DFT results

At the BEEF-vdW on rev-vdW-DF2 geometries level, an ordered monolayer of the alkyne C20H38 (R-C≡CH → RCC* + ½ H2, R = octadecyl) on pristine Pt(111) (remark: not checked against measurements; a small difference, which magnifies errors; at one density or more, includes a rearrangement of the surface) shows a reaction energy per added molecule (on going from 3.75 to 4.28 per nm², negative if favourable) of -1.0 eV and a reaction energy per added molecule (on going from 4.28 to 5.00 per nm², negative if favourable) of 0.0 eV.

According to r2SCAN+rVV10 on rev-vdW-DF2 geometries, an ordered monolayer of the thiol C18H38S (R-SH → RS* + H*, R = octadecyl, H* on a surface anion) on adsorbate-free rutile-type GeO2(110) (remark: not checked against measurements; sensitive to the slab's thickness; a small difference, which magnifies errors) has a reaction energy per added molecule (on going from 2.80 to 3.74 per nm², negative if favourable) of -2.3 eV.

At the r2SCAN+rVV10 on rev-vdW-DF2 geometries level, an ordered monolayer of the carboxylic acid C12H25NO2 (R-COOH → RCOO* + ½ H2, R = 11-aminoundecyl) on pristine W(110) (remark: not checked against measurements; a small difference, which magnifies errors; at one density or more, a carboxylate has bent over, and binds through its carbon too) shows a reaction energy per added molecule (on going from 3.54 to 4.04 per nm², negative if favourable) of -2.6 eV and a reaction energy per added molecule (on going from 4.04 to 4.72 per nm², negative if favourable) of -3.9 eV.

At the rev-vdW-DF2 level, an ordered monolayer of the thiol C4H10S (R-SH → RS* + ½ H2, R = butyl) on bare Cu(110) (remark: not checked against measurements; without the metal adatoms that real thiolates bind; a thicker slab binds a little more weakly; a small difference, which magnifies errors) shows a reaction energy per added molecule (on going from 3.72 to 4.46 per nm², negative if favourable) of -2.3 eV and a reaction energy per added molecule (on going from 4.46 to 5.58 per nm², negative if favourable) of -1.6 eV.